First-principles data

Q: What does PET-OMAD-S (machine-learned potential) give for a substitutional Cu impurity at the In site (Cu(In)) in alpha′-Ag3In (Pm-3m, cubic) (1 in 8)?
A: The substitution energy is 0.6 eV.

Q: What does PET-OMat-S (machine-learned potential) give for In6SSe3Te4 (P1, triclinic)?
A: The Debye temperature from elastic constants is 185.3 K.

Task: estimate the r2SCAN result for Pt substituting for Au (site 2 of 3) in Sr2Au4InSn3 (C222) (1 in 12).
Answer: DOS within ~0.4 eV of EF 0.401 states/eV per atom

Q: What does HSE06 give for a neutral B self-interstitial (B(i)) in magnesium boron nitride (P63/m, hexagonal) (28-atom cell)?
A: The maximum atomic displacement in the host lattice is 0.741 Å.

Q: What does HSE06 give for LaPt2SiZn (P4/nmm, tetragonal) (remark: doubtful: it includes the strain energy of another functional's geometry)?
A: The formation energy is -1.1 eV per atom.

Task: estimate the r2SCAN result for a neutral Ir vacancy defect (Vac(Ir)) in Ir2LaTi2 (I4/mmm, tetragonal) (25-atom cell, from the pure elements).
Answer: ΔEf 4.1 eV

Q: What does SevenNet-0 (machine-learned potential) give for the (010) face of AsBiRu (P21/c, monoclinic) (9.7 Å film)?
A: The E_surf is 0.7 J/m^2.

Q: What does MS-PBEl give for a (001) film of Ba3Sr (about 14 Å thick ({110} on the underlying cubic axes), with Hg for the outermost Ba)?
A: The DOS within ~0.2 eV of EF is 1.259 states/eV per atom.